* aminated monoclinic HfO2(001) with 3.8 × 10¹⁴ cm⁻² bridging NH2 and 3.8 × 10¹⁴ cm⁻² bridging OH, reaction O-H* + Ru(EtCp)2 → O-Ru(EtCp)* + EtCpH (Ru(EtCp)2 = bis(ethylcyclopentadienyl)ruthenium), cell footprint 1.06 nm², gas pressure set to 10 Pa: transition-state theory on HSE06-D3(BJ)//r2SCAN+rVV10 (remark: not checked against measurements; the slab has a lower form) Arrhenius activation energy for desorption of the gaseous product at 250 °C 0.70 eV, log10 of the first-order rate constant for desorption of the gaseous product in s⁻¹ at 250 °C 11.8